{"formula": "MnCrS2Cl", "sg": "No. 62", "xc": "r2SCAN meta-GGA", "volume [Å^3/atom]": 19.0}
{"formula": "beryllium boride Be4B", "sg": "No. 129", "experiment": "shear modulus = 135 GPa (ceramic, contains BeO and BeB2 impurities and some porosity)", "xc": "GGA-PBE", "shear elastic modulus [GPa]": 151, "elastic modulus (E) [GPa]": 332}
{"formula": "Mn-Fe-Ir-Pt compound MnFe2Ir2Pt", "sg": "No. 12", "xc": "r2SCAN meta-GGA", "formation enthalpy [eV per atom]": -0.30}
{"formula": "cadmium manganese oxide CdMn7O12", "sg": "No. 204", "xc": "r2SCAN meta-GGA", "volume [Å^3/atom]": 9.9}